Sc5Y2N7 (space group R-3m)
functional: PET-OMat-S (machine-learned potential)
volume: 12 Å³/atom

GaSiN2 (space group P63/mmc, no. 194)
functional: PET-OMat-S (machine-learned potential)
formation energy: 0.1 eV/atom